Computed values

crystal & symmetry & case & method & remark & result & experimental value \\
\hline
GdNbO4 & C2/c & (110) surface, 14.4 Å film & GGA-PBEsol & - & surface energy 1.08 J/m² & - \\
ScYMg14 & P4/mmm, No. 123 & substitutional indium impurity at the magnesium site (In(Mg)) (next to 8 Mg), 3.57% In doping & r2SCAN meta-GGA & doubtful: differences from other cells or methods may come from unequal k-meshes, smearings or other settings & lattice constant a 6.922 Å; lattice constant c 7.722 Å; mean distance from the doped site to its 8 nearest neighbours 3.043 Å; change in volume per atom -0.273 % & - \\
GaAgSeTe & I2_12_12_1, No. 24 & substitutional arsenic impurity at the tellurium site (As(Te)), on 1 of 8 sublattice sites & GGA-PBEsol & - & substitution energy 0.87 eV & - \\
Pt3Ba & R-3m, No. 166 & (11-20) slab, 6.8 Å thin film & r2SCAN+SOC & - & work function 3.92 eV & - \\
silver gallium telluride & I-42d, No. 122 & - & LMBJ & - & calculated widest gap near the Fermi level 1.177 eV; calculated gap between filled and empty levels 1.177 eV & band gap 1.32 eV (chalcopyrite, 300 K) \\
ScAuZnAl & F-43m & - & HSE06 hybrid DFT & doubtful: it includes the strain energy of another functional's geometry & energy of formation -0.56 eV per atom & - \\
Cd4SeTe2S & Pm & - & DFT-LDA & - & energy of formation -0.45 eV per atom & - \\
Cu2AgCo & R3m, No. 160 & (11-20) slab, 6.5 Å thin film & r2SCAN meta-GGA & - & net moment 0.48 μB per atom & - \\
germanium(IV) nitride & I4_1/amd, No. 141 & substitutional ruthenium impurity at the germanium site (Ru(Ge)) (6-fold site), on 1 of 12 sublattice sites & r2SCAN meta-GGA & - & lattice constant a 5.833 Å; lattice constant c 8.244 Å; mean distance from the doped site to its 6 nearest neighbours 2.040 Å; change in volume per atom 1.181 % & - \\
Al3GaIn2P6 & Pm, No. 6 & substitutional germanium impurity at the indium site (Ge(In)) (site 2 of 2), on 1 of 4 sublattice sites & HSE06 hybrid DFT & doubtful & net spin moment of the cell 0.000 μB; largest spin moment on one atom 0.000 μB & - \\
MoPt3 & P4/mmm & neutral Pt vacancy (next to 12 Pt), 36-atom cell & PBEsol+DMFT & - & largest lasting moment of a d shell in the paramagnet 0.168 μB; largest instantaneous moment of a d shell 1.778 μB & - \\
Rb2Pt3S4 & Fmmm & - & GW (G₀W₀@r2SCAN) & - & calculated widest gap near the Fermi level 2.401 eV; calculated gap between filled and empty levels 2.401 eV & - \\